Calculated properties

In the lab, bulk HfS2 (P-3m1) shows a band gap of 1.96 eV. At the MS2 level, a two-dimensional (2D) nanosheet of CdI2-type hafnium disulphide (1 layer) shows a theoretical band gap Eg of 1.46 eV. At the GGA-PBE level, BAlP₂ [No. 156] (remark: doubtful: the k-points may have missed a band edge, or a crossing of bands) shows a theoretical width of the largest electronic gap close to EF of 0.558 eV and a theoretical highest occupied to lowest unoccupied eigenvalue gap of 0.558 eV. At the rev-vdW-DF2 level, a (100)-oriented film of germanium monotelluride (about 12 Å thick, with Pb for the outermost Ge) shows a conduction band minimum below the vacuum level of 3.68 eV. According to GGA-PBEsol, KCsSe [No. 216] has a lattice parameter a of 8.005 angstrom, a mass per unit volume of 3.249 g/cm3, an average nearest-neighbor distance ⟨dNN⟩ of 3.466 angstrom and a minimum atomic pair distance r_min of 3.466 angstrom. At the GGA-PBEsol level, In₄Al₄AsP₃Bi₄ [No. 44] shows a mass per unit volume of 5.706 g/cm3, an average nearest-neighbor distance ⟨dNN⟩ of 2.551 angstrom, a lattice parameter a of 8.520 angstrom, a b lattice parameter of 8.707 angstrom, a lattice parameter c of 12.32 angstrom and an average nearest-neighbor distance around As (CN = 4) of 2.588 angstrom. According to GGA-PBE, the (010) surface of Sn2SiGe3 [Cm] (4.2 Å film, hydrogen-capped) has an ionization potential (IP) of 4.66 eV. At the WC level, a Mn atom occupying a Ni lattice site in NiCoSi₄ [No. 123] (1 in 4) shows a density of states within about 0.4 eV of the Fermi energy of 0.341 states/eV per atom, an electron spin polarization in an energy window around EF of -5.42 %, a total magnetic moment per cell of 0.437 μB and a largest local magnetic moment (spin contribution) of 0.347 μB. According to GGA-PBEsol, an Ag atom occupying a Cu lattice site in PtCu₃ [No. 221] (1 in 24) has a lattice parameter a of 3.685 angstrom, an average of the 12 shortest interatomic distances from the doping site of 2.654 angstrom and a change in cell volume per atom of 1.363 %.